Calculated properties

One impact of a neutral 25 eV Ar atom on Cu(110) without adsorbates (normal incidence, impact parameters 1.25 Å to top-layer Cu and 1.01 Å to Cu at depth 1.1 Å, slab at 0 K, depth measured from the topmost host atom, positive inward) was studied in r2SCAN molecular dynamics (remark: one trajectory, not a mean), where its projectile depth position (t = 41.4 fs) equals -0.09 Å, its projectile depth position (t = 43.4 fs) equals -0.05 Å, its projectile depth position (t = 65 fs) equals -0.42 Å, its projectile depth position (t = 83.8 fs) equals -1.07 Å, its projectile depth position (t = 117.3 fs) equals -2.35 Å and its projectile depth position (t = 133.7 fs) equals -2.99 Å.

Within r2SCAN molecular dynamics, one impact of a neutral 25 eV Ar atom on free sheet of graphene (incident along the normal, aimed at a point 0.1 Å from the middle of the widest gap between the top atoms, on a line that passes 1.32 Å from C at the top and 1.36 Å from C at the top, slab at 0 K, depths below the host's highest atom, negative above it) (remark: one trajectory, not a mean) is found to have a projectile depth position (t = 1.2 fs) of -3.17 Å, a projectile depth position (t = 7.1 fs) of -2.52 Å, a projectile depth position (t = 13.2 fs) of -1.87 Å, a projectile depth position (t = 20.4 fs) of -1.25 Å, a projectile depth position (t = 22.3 fs) of -1.13 Å and a projectile depth position (t = 48 fs) of -1.14 Å.